Calculated properties

| crystal | symmetry | theory | result |
|---|---|---|---|
| CaSc2O4 | Pnma | NEVPT2 | ⁴A2→⁴T2 transition energy of Cr³⁺ 2.02 eV; Cr(III) ⁴T1(F) vertical excitation energy 3.03 eV |
| Cl\|Si6\|NC at +1.5% strain with 16×10¹² holes per cm² | - | VASP (PBE, rigid bands) | Stark shift of the band gap -85 meV; V_gate -2.46 V; gate-stack CET 1.72 nm |
| O-bridged dimer H2N-Si-O-Si-F (ε = +0.5%) | - | VASP (PBE, half hole) | ΔE_B(O 1s) -0.91 eV; shift in 2p binding energy of the Si atom on the right 1.99 eV |
| B20 rhodium monogermanide | P2_13 | DFT-r2SCAN | magnetic moment per atom 0.00 μB/atom |